First-principles data

the zincblende Si0.5Ge0.5 (110) surface (15.7 Å film, hydrogen-capped) was studied in LDA, where its ionisation energy equals 4.26 eV.